Compound & Space group & Case & Functional & Remark & Result \\
\hline
Ta2CSe2 & C2/m & - & HSE06+D3(BJ) & - & cell volume per atom 16 Å³/atom \\
SrPdZnGa2 & I-4m2 & - & r²SCAN+D3(BJ) & - & density of states within about 0.4 eV of the Fermi energy 0.455 states/eV per atom \\
Y2Co2Ga & P4/mbm & - & r²SCAN & doubtful: it relaxed to a cell whose proportions differ from the given one's by over 8% & total magnetic moment per atom 0.4 μ_B/atom \\
Ru4CoAl5 & P4/mmm & - & GGA-PBEsol & - & cell volume per atom 13 Å³/atom \\
Au3Sn4 & - & (100) surface slab, film thickness ~8 Å, plane indexed on the ordered lattice, Bi replacing the outermost Sn atoms & HSE & - & work function 4.1 eV \\
Y3ScO6 & R-3 & Mn substituting for Y, 16.7% Mn & MS0 & - & net spin magnetization integrated over the cell 4 μB; maximum site-projected spin moment 3.689 μB \\
Ni3Cu3Al2 & R3m & V(Al)⁰ (8-fold site), 32-atom supercell, elemental reference states & r²SCAN & - & defect formation enthalpy ΔHf 2.4 eV \\
Ca4Pt3Ag & R-3m & (10-10) surface, 4.3 Å film & HSE & doubtful: it includes the strain energy of another functional's geometry & surface energy 0.8 J/m² \\
V2Ni13 & P-1 & neutral Ni vacancy (site 4 of 7), 30-atom cell, Ni-rich & GGA-PBEsol & - & defect formation enthalpy ΔHf 1.8 eV \\
CrTi2ZrN4 & R3m & (11-20) face, 6.1-Å-thick slab & BLYP & doubtful: it includes the strain energy of another functional's geometry & surface energy 2.1 J/m² \\
Fe4Pd4Ni & I4/mmm & (001) face, 3.6-Å-thick slab & PET-OMat-S (machine-learned potential) & - & surface energy 1.8 J/m² \\
K2NbCl2Br4 & C2/m & (001) face, 5.9-Å-thick slab & GGA-PBEsol & - & density of states within about 0.2 eV of the Fermi energy 1.079 states/eV per atom \\
RhBiSe & P2_13 & (001) face, 12.6-Å-thick slab & MACE-MPA-0 (machine-learned potential) & - & surface energy 0.7 J/m² \\
Pd4Sn & Fdd2 & (100) face, 4.8-Å-thick slab & PBEsol+DMFT & - & largest long-lived d-shell local moment in the paramagnetic state 0.027 μB; maximum instantaneous local moment of a d shell 0.663 μB; quasiparticle mass renormalization 1.050 \\
TaNi5 & F-43m & Fe(Ni) (16-fold site), 1/20 substitution & r²SCAN & doubtful & ΔE_sub 0.4 eV \\
MgCdSSe & Pmc21 & Sb substituting for Se, 1 in 8 & DD-r²SCANH & - & calculated maximum bandgap in the neighbourhood of the Fermi energy 1.943 eV; calculated HOMO-LUMO energy gap ΔEHL 1.943 eV; net spin magnetization integrated over the cell 1 μB; maximum site-projected spin moment 0.388 μB \\